Simulation summary

[PBEsol on HSE06 geometries] argutite (GeO2), N_O–As_Ge, charge +1, spin 1/2, about Cs symmetry, nucleus: Ge with 5 O at 1.85 to 1.94 Å and 1 N at 1.93 Å, 1.93 Å from the atom with the most spin: ⁷³Ge NQCC (eQV_zz/h) = 31.3 MHz, spin density integrated over the atom's Voronoi cell = -0.005 electrons